Simulation summary

Sr3GaPO3 (P63/mmc) by PBEsol => electron effective mass m* 0.19 mₑ
B₅N₂P₂As (Imm2) by LDA => electron effective mass m* 0.30 mₑ
PbFCl-type lanthanum fluoride selenide by LDA => electron effective mass m* 0.46 mₑ
Cd₄Hg₂S₃Se₃ (Cm) by r2SCAN => electron effective mass m* 0.08 mₑ
RaPbSe₂ (R3̄m) by PBEsol => electron effective mass m* 0.21 mₑ
Al₃BN₂P₂ (Cm) by rSCAN => electron effective mass m* 0.53 mₑ
Li₂CdI₄ (Cmmm) by LDA => electron effective mass m* 0.42 mₑ
AlGaS5 (I-4) by r2SCAN => electron effective mass m* 0.68 mₑ
Be2Mg3Se5 (R3m) by PBEsol => electron effective mass m* 0.20 mₑ
Sr₂IrH₅ (I4mm) by r2SCAN (remark: doubtful) => electron effective mass m* 0.95 mₑ
TlBiF₄ (R3̄m) by WC => electron effective mass m* 0.66 mₑ
Ag4Sn2SeS3Te2 (P1) by HSE06 => electron effective mass m* 0.13 mₑ